When a surface Si atom (bonded to 4 Si; level with the surface's top heavy atom; one of 3 alike) of bare Si(111), with adatoms and rest atoms (2×2) is calculated with PBEsol ΔSCF on r2SCAN+rVV10 geometries (remark: the real surface's full reconstruction is left out), the EB(Si 2p3/2) (E_vac = 0, calibrated to one experimental line) is 104.69 eV and the XPS chemical shift of Si 2p3/2 from the substrate component is 0.46 eV.
We ran ωB97M-V//ωB97X-D3(BJ) on the gas-phase ion-pair formation e⁻ + Si(CH2Ph)(OMe)3 → Si(OMe)3⁺ + CH2Ph⁻ + e⁻ (remark: not checked against measurements) and found that its 0 K thermochemical threshold energy is 8.82 eV.
We ran B2GP-PLYP-D3(BJ)//ωB97X-D3(BJ) on the dissociative (e,2e) reaction of gas-phase NbFCl leading to neutral NbCl and the F⁺ ion (remark: not checked against measurements) and found that its 0 K thermochemical threshold energy is 23.89 eV.
When V_O near the a-Al₂O₃/a-InGa₃Zn₂O₈ interface (d_int = 0.4 Å (in a-Al₂O₃, from interface #2)) is calculated with HSE06 (remark: one site in one model; a metastable level; a nearby site is lower; a lower state of another sort isn't counted; this method missed its lab check), the Et − Ev (+1/0), a-InGa₃Zn₂O₈ is 2.74 eV.
When Co(PF3)4 adsorbed on Al/Co-terminated CoAl(110) is calculated with optB88-vdW//rev-vdW-DF2 (remark: the same calculation in rev-vdW-DF2 missed its lab check), the ΔE_form (ref. Co(s), HF(g), PH₃(g), H₂(g)) is -9.83 eV.
When perovskite CaTiO₃ with 1 Ti replaced by Al and 1 O by F in a supercell of 8 formula units (zero-stress geometry in P1, lowest-energy atomic arrangement found, axes chosen so that apc ≤ bpc ≤ cpc) is calculated with LDA (remark: the same calculation in PBEsol on the r2SCAN+rVV10 structure missed its lab check), the high-frequency dielectric constant along a is 5.78, the ε∞ along b is 5.83 and the ε∞ along c is 5.71.
When the second transition state in the aqueous cleavage of the B-O bond of B(OH)2-OSi(OH)3 (a cluster model of borosilicate glass) by HF2⁻ (3 further explicit waters, etchant at 1 mol/L, associative path; at this point: H transfer) is calculated with ωB97M-V/SMD//B3LYP-D4, the B–O(leaving group) Wiberg bond index is 0.80, the intrinsic atomic orbital (IAO) charge on the B center is 0.95 e and the IAO partial charge of the leaving oxygen atom is -0.91 e.
When halite-type Ga₀.₇₅Sc₀.₂₅N with lutetium replacing 8.33% of the host cations (stress-free, Ga₃₂Sc₁₂Lu₄N₄₈ SQS supercell, one configuration) is calculated with HSE06 on r2SCAN+rVV10 geometries (remark: the same calculation in r2SCAN+rVV10 missed its lab check), the E − Ewz is 445.0 meV per formula unit.
When the etch step (*NH)2(*O)Si(OH) + HF(g) → (*NH)2(*O)SiF + H2O(g) (HF replacing OH) on amorphous Si2N2O with 1.7 NH2, 3.4 OH and 3.4 NH per nm² (at the Si that starts bonded to O at 1.62, O at 1.66, N at 1.70 and N at 1.73 Å, whose 1.62 Å bond breaks, 1.18 nm² cell) is calculated with transition-state theory on rev-vdW-DF2//r2SCAN+rVV10 (remark: r2SCAN+rVV10 missed its lab check on barriers; its edge-sharing tetrahedra may be unusually reactive; one patch of a glass that a learned potential made; one site of one small amorphous model; the surface is metastable, as it has a lower form), the log₁₀[r(1 Torr, 25 °C)/s⁻¹] for reaction from the gas phase (r per free site) is -8.3, the log₁₀[r(1 Torr, 250 °C)/s⁻¹] for reaction from the gas phase (r per free site) is -3.8, the log₁₀[r(1 Torr, 600 °C)/s⁻¹] for reaction from the gas phase (r per free site) is -1.3, the log10 k (k in s⁻¹, reaction from the adsorbed state, 25 °C) is -8.0, the log10 k (k in s⁻¹, reaction from the adsorbed state, 250 °C) is 0.7 and the log10 k (k in s⁻¹, reaction from the adsorbed state, 600 °C) is 5.3.
We ran HSE06 ΔSCF on r2SCAN+rVV10 geometries on an In atom (bonded to 3 Cl, and to 2 O of the surface) of intact adsorbed InCl3 on bare a-InGaZnO₄ surface (adsorbed at a surface density of 0.86 × 10¹⁴ per cm²) (remark: its lab check passed, but had no case like this; one small patch, and a learned potential made the glass) and found that its XPS chemical shift of In 3d5/2 from the substrate component is 0.78 eV.
When a-InGaZnO (In:Ga:Zn = 5:1:6) with one O atom replaced by F (host O site with Ga/Zn/In/Zn neighbours originally at 1.90/1.97/2.11/2.12 Å, EF at CB minimum, w.r.t. ½F₂ and ½O₂) is calculated with DD-PBE0 (remark: a learned potential made the glass; not checked against measurements; one site in one model; includes a lasting rearrangement of the glass), the formation energy at charge -1 is 0.83 eV.
When a H–Si defect pair (Hᵢ–Si(Ga)) in CuAu-I ordered InGaAs₂ [P4̄m2, No. 115] (In and Ga in alternate (001) planes (the real alloy is mostly random), charge 0, Cs symmetry, local vibrational mode: the 2nd highest of 5, a bend or wag of H across its bond to Si) is calculated with RPBE at r2SCAN's lattice, the harmonic vibrational frequency (64-site supercell, single k-point) is 864 cm^-1.
We ran transition-state theory on ωB97M-V//r2SCAN+rVV10 on 3-hexyne adsorbed on a-HfO₂ slab with 6.7 surface OH per nm² (in-plane cell area 1.19 nm²) (remark: not checked against measurements; one patch of a glass that a learned potential made) and found that its Arrhenius activation energy Ea,des for desorption of the intact molecule, T = 250 °C is 0.93 eV, its log10 of the molecular desorption rate constant in s⁻¹ at 150 °C is 5.9, its log10 of the molecular desorption rate constant in s⁻¹ at 250 °C is 8.0, its log10 of the molecular desorption rate constant in s⁻¹ at 350 °C is 9.4 and its log10 of the molecular desorption rate constant in s⁻¹ at 450 °C is 10.4.
When wurtzite ZnO with Li on 8.33% of the cation sites and In on 8.33% of the cation sites (stress-free, one quasi-random Zn40Li4In4O48 cell, uniform polarization reversal through the layered hexagonal structure) is calculated with r2SCAN+rVV10, the mean anion travel with respect to the cation sublattice is 1.169 Å and the mean effective charge of an anion over its switching displacement is -2.00 e.
When HCl-mediated In–As bond scission in the InAs model cluster In(OH)₂(H₂O)-AsH₂ in water (3 additional explicit water molecules, 1 M preassociated etchant, incoming ligand binds to the metal first) is calculated with LC-ωPBE-D3(BJ)/SMD//B3LYP-D4 (remark: this method missed its lab check; includes the metal's uptake of water; the metal may hold too few waters), the ΔGRC relative to isolated reactants (T = 25 °C) is -50.0 kJ/mol, the first transition-state free energy referenced to the reactants at infinite separation (indium–chlorine bond formation, 25 °C) is -30.4 kJ/mol, the G(first intermediate) − G(separated reactants) at 25 °C (intermediate with the bond intact and a new non-water group on the metal) is -76.0 kJ/mol, the Gibbs free energy change from the isolated reactants to the second transition state (hydrogen transfer) at 25 °C is 10.3 kJ/mol, the Gibbs free energy of the second intermediate (bond intact, new non-water ligand on the metal) relative to the separated reactants at 25 °C is -36.3 kJ/mol and the G(TS3, In-As breaking) − ΣG(isolated reactants) at 25 °C is -19.2 kJ/mol.
When the gas-phase reaction Nb(OEt)5 + SiH4 → NbH(OEt)4 + SiH3(OEt) is calculated with transition-state theory on ωB97M-V//PBE0-D3(BJ) (remark: not checked against measurements; the saddle lies below the separated products; a lower saddle may have been missed), the log10 of the reaction frequency per molecule (s⁻¹) in 100 Pa of co-reactant at 200 °C is -1.5, the log10 of the reaction frequency per molecule (s⁻¹) in 100 Pa of co-reactant at 300 °C is -0.9 and the log10 of the reaction frequency per molecule (s⁻¹) in 100 Pa of co-reactant at 400 °C is -0.5.